## rhombohedral Al2AsIn3Sb4 in No. 160
optPBE-vdW results
V/N: 32.9 Å³ per atom

## rhombohedral sodium silver gallium chloride NaAg2GaCl6 in No. 146, in the NaAg2InCl6 lattice
r2SCAN results
mean NN distance: 2.501 Å
mean Ga-site bond distance (CN = 6): 2.405 Å

## monoclinic BiO8SbV2 in No. 3, biaxially strained by +1.5% in the (100) plane
r2SCAN results
longest V–neighbour distance in the first coordination sphere: 1.755 Å
out-of-plane strain ε⊥ for the (100) orientation: 0.323 %

## tetragonal intermetallic V2CuGa in No. 123
HSE06 results
mean density of states in a window of roughly ±0.2 eV centred on EF: 0.611 states/eV per atom
average Fermi velocity: 4.764 10⁵ m/s
GH: 61.43 GPa
VRH Young's modulus: 165.0 GPa
elastic stiffness coefficient c11: 205.1 GPa
elastic stiffness coefficient c12: 185.4 GPa

## cubic intermetallic V2MoFe in No. 225, in the V2CrFe lattice
PBEsol results
mean density of states in a window of roughly ±0.2 eV centred on EF: 0.485 states/eV per atom
highest spin moment of any atom: 0.000 μ_B

## tetragonal HfS8Si2Ti in No. 119
PBE0 results
calculated band gap: 2.53 eV

## orthorhombic intermetallic Ru2Ir2Co in No. 71
HSE06 results
remark: doubtful
E_f: 0.03 eV/atom

## In2Ga2AlAs5 in I-4m2, on the lattice of In2Ga2AlSb5
SCAN+rVV10 results
calculated band gap: 0.00 eV

## Ca3CdO4 in Pm-3m
HSE06 results
CBM effective mass: 0.27 mₑ

## monoclinic cesium strontium magnesium sulfide Cs2SrMg2S4 in No. 12
r2SCAN results
density: 3.275 g/cc
mean NN distance: 2.741 Å
unit-cell edge length a: 16.32 Å
cell parameter along the b axis: 4.252 Å
unit cell dimension c: 8.203 Å
β (conventional cell): 109.1 °

## monoclinic S3SeZr2 in No. 6
HSE06 results
CBM effective mass: 0.61 mₑ

## hexagonal intermetallic TiNiAl in No. 194
PBEsol+SOC results
calculated band gap: 0.00 eV

## scheelite-type BaWO4 in I41/a
r2SCAN results
lowest optical phonon frequency at Γ (imaginary shown as negative): 62.21 cm^-1
average high-frequency dielectric constant: 3.267
n∞ (orientational average): 1.808
ne − no: -0.001
expt.: refractive index = 1.84 (tetragonal, at 1064 nm)

## tetragonal niobium nickel silicide NbNi2Si2 in No. 127
LAK results
mean density of states in a window of roughly ±0.2 eV centred on EF: 0.607 states/eV per atom

## cubic intermetallic Ag3Ga in No. 221
MS2 results
E_f: -0.04 eV/atom

## tetragonal AgAl6IrNi2Pt2 in No. 107
HSE06 results
bulk modulus: 179 GPa

## tetragonal intermetallic TiTaCu in No. 129, P = 9 GPa
GAM results
mean density of states in a window of roughly ±0.2 eV centred on EF: 0.967 states/eV per atom

## orthorhombic intermetallic Rh2Ni3 in No. 71
HSE06 results
remark: doubtful: the cell isn't fully relaxed
magnetization M: 0.99 Bohr magnetons per atom

## WRuAl2 in Ama2
SevenNet-l3i5 (machine-learned potential) results
remark: doubtful: it relaxed to a cell whose proportions differ from the given one's by over 8%
bulk modulus: 171 GPa

## CuAgZnSiSTe3 in P1, +1.6% biaxial strain in the (001) plane
PBEsol results
remark: without LO-TO splitting
highest phonon wavenumber at q = 0 (without LO–TO splitting): 413 cm^-1

## downeyite (O2Se)
rVV10 results
calculated direct band gap: 3.447 eV

## monoclinic lutetium yttrium tantalum oxide LuYTa2O8 in No. 3
PBEsol results
aggregate shear-wave velocity VS: 2.883 km/s
Debye temperature derived from elastic moduli: 419.6 K

## cubic intermetallic TiNi2In in No. 225
PBEsol results
mean density of states in a window of roughly ±0.2 eV centred on EF: 0.867 states/eV per atom
average Fermi velocity: 2.768 10⁵ m/s
GH: 51.12 GPa
VRH Young's modulus: 139.1 GPa
elastic stiffness coefficient c11: 205.1 GPa
elastic stiffness coefficient c12: 146.6 GPa

## cubic CdCl3Cs in No. 221
r2SCAN results
remark: without LO-TO splitting
highest phonon wavenumber at q = 0 (without LO–TO splitting): 235 cm^-1